- Ba2Pd6CuP (R-3m), (10-10) surface, 7.8 Å film: HSE06 (remark: doubtful: it includes the strain energy of another functional's geometry) E<sub>surf</sub> 0.81 J/m²
- BiCuMnSe<sub>3</sub>(0 1 0) surface (P2<sub>1</sub>/m), 7.8 Å film: HSE06 (remark: not the ground state) ionization potential 5.67 eV
- MoPd7 (I4/mmm), (100) surface, 5.8 Å film: MEAM (force field) E<sub>surf</sub> 1.83 J/m²
- Ga4AlAs5 (Cm), neutral As vacancy (site 3 of 5), 30-atom cell: r2SCAN mean outward relaxation of the nearest neighbours around the defect -0.216 Å, maximum host-atom displacement 0.695 Å